Computed values

compound, symmetry, method, result
Mn7ReN2, "P4/mmm, no. 123", r²SCAN, crystallographic density Dx 8.21 g/cc; signed distance to the hull of all other phases (positive above) 63 meV/atom; cohesive energy 4.21 eV per atom; density of states at the Fermi energy 0.43 per eV per atom
Ba2MnBi2, Ibam, r²SCAN, crystallographic density Dx 6.43 g/cc; signed distance to the hull of all other phases (positive above) -29 meV/atom; cohesive energy 3.29 eV per atom